DFT results

| Crystal | Symmetry | System | Method | Result |
|---|---|---|---|---|
| SiSn | Pmma | - | r2SCAN | volume 27 Å³ per atom |
| VMgI4 | R-3m | +3.6% axial strain in the [11-20] direction | optB88-vdW+U | largest spin moment on one atom 2.737 μB |